gas-phase dissociative ionization e⁻ + InMe2(NSi2H6) → InMe(NSi2H6)⁺ + CH3 + 2 e⁻
functional: B2GP-PLYP-D3(BJ)//ωB97X-D3(BJ)
remark: not checked against measurements
thermodynamic energy threshold E<sub>thr</sub> at 0 K: 8.92 eV

dissociative ionization of gas-phase HfF<sub>4</sub>(AsH<sub>3</sub>) by electron impact to give HfF<sub>3</sub>(AsH<sub>3</sub>)⁺ + F + 2e⁻
functional: r²SCAN-D4//ωB97X-D3(BJ)
remark: not checked against measurements
thermodynamic energy threshold E<sub>thr</sub> at 0 K: 13.09 eV

the gas-phase dissociative ionization e⁻ + HONO → N(OH) + O⁺ + 2 e⁻, parent molecule: nitrous acid
functional: CCSD(T)//ωB97X-D3(BJ)
thermodynamic energy threshold E<sub>thr</sub> at 0 K: 18.94 eV

gas-phase dissociative electron attachment e⁻ + GaMe2I → GaMeI + CH3⁻
functional: CCSD(T)//ωB97X-D3(BJ)
remark: not checked against measurements
thermodynamic energy threshold E<sub>thr</sub> at 0 K: 3.11 eV

dissociation of an isolated IrOBr<sub>2</sub> molecule into IrBr<sub>2</sub> and O⁻ upon capture of a free electron
functional: B2GP-PLYP-D3(BJ)//ωB97X-D3(BJ)
remark: not checked against measurements
thermodynamic energy threshold E<sub>thr</sub> at 0 K: 3.30 eV

I⁻ formation from gaseous SiBr<sub>3</sub>I by electron-induced ion-pair dissociation, leaving SiBr<sub>3</sub>⁺
functional: r²SCAN-D4//ωB97X-D3(BJ)
remark: not checked against measurements
thermodynamic energy threshold E<sub>thr</sub> at 0 K: 7.52 eV

gas-phase dissociative ionization e⁻ + MoCpBr2 → MoBr2⁺ + Cp + 2 e⁻
functional: ωB97M-V//ωB97X-D3(BJ)
remark: not checked against measurements
thermodynamic energy threshold E<sub>thr</sub> at 0 K: 12.39 eV

gas-phase dissociative ionization e⁻ + iBu → iPr + CH2⁺ + 2 e⁻, parent molecule: isobutyl radical
functional: B2GP-PLYP-D3(BJ)//ωB97X-D3(BJ)
remark: not checked against measurements
thermodynamic energy threshold E<sub>thr</sub> at 0 K: 14.27 eV

gas-phase dissociative ionization e⁻ + EtNH2 → NH2CH2CH2 + H⁺ + 2 e⁻, parent molecule: ethylamine
functional: ωB97M-V//ωB97X-D3(BJ)
thermodynamic energy threshold E<sub>thr</sub> at 0 K: 17.75 eV

the gas-phase dissociative ionization e⁻ + Fe(C2H4)(CO)4 → Fe(CO)4 + C2H4⁺ + 2 e⁻
functional: PBE0-D3(BJ)//ωB97X-D3(BJ)
remark: not checked against measurements; the double hybrid and the other functionals disagree; a ground state's spin is unsure
thermodynamic energy threshold E<sub>thr</sub> at 0 K: 11.36 eV

gas-phase dissociative ionization e⁻ + Zr(MeCp)2(OMe) → Zr(MeCp)(OMe) + MeCp⁺ + 2 e⁻
functional: ωB97M-V//ωB97X-D3(BJ)
remark: not checked against measurements; a ground state's spin is unsure
thermodynamic energy threshold E<sub>thr</sub> at 0 K: 12.50 eV

dissociative electron attachment to gas-phase MoO<sub>2</sub>F yielding MoO<sub>2</sub>⁻ + F
functional: PBE0-D3(BJ)//ωB97X-D3(BJ)
remark: not checked against measurements
thermodynamic energy threshold E<sub>thr</sub> at 0 K: 3.69 eV

dissociative electron ionisation of an isolated TaO<sub>2</sub>Br molecule giving neutral TaOBr, O⁺ and 2 outgoing electrons
functional: ωB97M-V//ωB97X-D3(BJ)
remark: not checked against measurements; a ground state's spin is unsure
thermodynamic energy threshold E<sub>thr</sub> at 0 K: 20.70 eV

the gas-phase dissociative electron attachment e⁻ + Ni(PF3)4 → Ni(PF3)3 + PF3⁻
functional: PBE0-D3(BJ)//ωB97X-D3(BJ)
remark: not checked against measurements
thermodynamic energy threshold E<sub>thr</sub> at 0 K: 1.78 eV

dissociative electron attachment to gas-phase PtS<sub>2</sub> yielding PtS⁻ + S
functional: B2GP-PLYP-D3(BJ)//ωB97X-D3(BJ)
remark: not checked against measurements
thermodynamic energy threshold E<sub>thr</sub> at 0 K: 1.18 eV

gas-phase dissociative electron attachment e⁻ + InH(OEt) → InH + OEt⁻
functional: r²SCAN-D4//ωB97X-D3(BJ)
remark: not checked against measurements
thermodynamic energy threshold E<sub>thr</sub> at 0 K: 0.37 eV

O⁻ formation from gaseous IrOCl4 by electron-induced ion-pair dissociation, leaving IrCl4⁺
functional: CCSD(T)//ωB97X-D3(BJ)
remark: not checked against measurements; some of this molecule's thresholds have a large triples correction
thermodynamic energy threshold E<sub>thr</sub> at 0 K: 11.10 eV

gas-phase dissociative electron attachment e⁻ + InMe2(CH2Ph) → InMe(CH2Ph) + CH3⁻
functional: B2GP-PLYP-D3(BJ)//ωB97X-D3(BJ)
remark: not checked against measurements
thermodynamic energy threshold E<sub>thr</sub> at 0 K: 2.62 eV

the gas-phase dissociative electron attachment e⁻ + CF3CH2CH3 → CF3 + C2H5⁻, parent molecule: 1,1,1-trifluoropropane
functional: ωB97M-V//ωB97X-D3(BJ)
remark: not checked against measurements
thermodynamic energy threshold E<sub>thr</sub> at 0 K: 4.61 eV

gas-phase dissociative electron attachment e⁻ + PH2(NHMe) → PH2⁻ + NHMe
functional: r²SCAN-D4//ωB97X-D3(BJ)
remark: not checked against measurements
thermodynamic energy threshold E<sub>thr</sub> at 0 K: 1.63 eV

electron attachment to an isolated CH3CHFCH3 molecule with dissociation into neutral CH3CHF and the CH3⁻ anion, parent molecule: 2-fluoropropane
functional: CCSD(T)//ωB97X-D3(BJ)
remark: not checked against measurements
thermodynamic energy threshold E<sub>thr</sub> at 0 K: 3.84 eV

gas-phase ion-pair formation e⁻ + Mo(NtBu)Me2 → Mo(NtBu)Me⁺ + CH3⁻ + e⁻
functional: r²SCAN-D4//ωB97X-D3(BJ)
remark: not checked against measurements
thermodynamic energy threshold E<sub>thr</sub> at 0 K: 8.91 eV

gas-phase dissociative electron attachment e⁻ + MoEtCl4 → MoEtCl3⁻ + Cl
functional: r²SCAN-D4//ωB97X-D3(BJ)
remark: not checked against measurements
thermodynamic energy threshold E<sub>thr</sub> at 0 K: 0.25 eV

TiF<sub>3</sub>⁺ + NH<sub>2</sub>⁻ channel in the electron-impact ion-pair dissociation of gas-phase TiF<sub>3</sub>(NH<sub>2</sub>)
functional: r²SCAN-D4//ωB97X-D3(BJ)
remark: not checked against measurements
thermodynamic energy threshold E<sub>thr</sub> at 0 K: 12.18 eV

gas-phase dissociative ionization e⁻ + MoPhCl5 → MoPhCl4⁺ (rearranged) + Cl + 2 e⁻
functional: r²SCAN-D4//ωB97X-D3(BJ)
remark: not checked against measurements
thermodynamic energy threshold E<sub>thr</sub> at 0 K: 9.28 eV

dissociation of an isolated HNO molecule into NH and O⁻ upon capture of a free electron
functional: CCSD(T)//ωB97X-D3(BJ)
remark: not checked against measurements
thermodynamic energy threshold E<sub>thr</sub> at 0 K: 3.63 eV

the gas-phase dissociative ionization e⁻ + Rh(OAc)3 → Rh(OAc)2⁺ + OAc + 2 e⁻
functional: ωB97M-V//ωB97X-D3(BJ)
remark: not checked against measurements; a ground state's spin is unsure
thermodynamic energy threshold E<sub>thr</sub> at 0 K: 11.67 eV

dissociation of an isolated HfF<sub>2</sub>(OH) molecule into HfF(OH) and F⁻ upon capture of a free electron
functional: ωB97M-V//ωB97X-D3(BJ)
remark: not checked against measurements
thermodynamic energy threshold E<sub>thr</sub> at 0 K: 3.21 eV

the gas-phase dissociative ionization e⁻ + Ir(hfac)(CO) → Ir(hfac)⁺ + CO + 2 e⁻, hfac: hexafluoroacetylacetonato
functional: ωB97M-V//ωB97X-D3(BJ)
remark: not checked against measurements; far from the other functionals
thermodynamic energy threshold E<sub>thr</sub> at 0 K: 10.61 eV

gas-phase ion-pair formation e⁻ + SnMeF3 → SnF3⁻ + CH3⁺ + e⁻
functional: r²SCAN-D4//ωB97X-D3(BJ)
remark: not checked against measurements
thermodynamic energy threshold E<sub>thr</sub> at 0 K: 8.93 eV

gas-phase dissociative attachment (e + RuO(OH) → OH⁻ + RuO)
functional: CCSD(T)//ωB97X-D3(BJ)
remark: not checked against measurements; some of this molecule's thresholds have a large triples correction; a ground state's spin is unsure
thermodynamic energy threshold E<sub>thr</sub> at 0 K: 2.19 eV

the gas-phase dissociative electron attachment e⁻ + SiHFClI → SiFClI + H⁻
functional: ωB97M-V//ωB97X-D3(BJ)
remark: not checked against measurements
thermodynamic energy threshold E<sub>thr</sub> at 0 K: 3.11 eV